* AuNb10Pt (space group P-1): DFT-r2SCAN average distance from Au to its 14 nearest neighbors 3.047 Å